Simulation summary

formula; symmetry; case; theory; calculated band gap [eV]; measured
Y2Ni4AlSi3; P-4m2; -; WC; 0.00; -
monoclinic AgCuRu6; No. 12; lattice parameters set to Co6AgCu values; PBEsol; 0.00; -
monoclinic Cl6MgSn2; No. 12; -; r²SCAN+rVV10; 3.22; -
hexagonal GaHfNi; No. 189; +2% strain applied along the [0001] axis; PBEsol; 0.00; -
UBiTe; P4/nmm; -; PBEsol+SOC; 0.00; -
monoclinic C10H4Br2N4S4; No. 14; -; r²SCAN+rVV10; 1.39; -
orthorhombic BiLaO6Sc2; No. 31; lattice parameters set to LaBiIn2O6 values; HSE06; 4.34; -
hexagonal Co3Ge2SiTi3; No. 189; -; AM05; 0.00; -
rhombohedral CaS2Sc; No. 166; -; HSE12s; 0.00; -
trigonal BiBr6CdCs; No. 149; -; r²SCAN; 3.97; -
gamma-InSe; R3m; -; HSE06+D3; 1.22; band gap 1.32 eV (rhombohedral, indirect)
Cd4SeSTe2; I-4; -; MS1; 0.96; -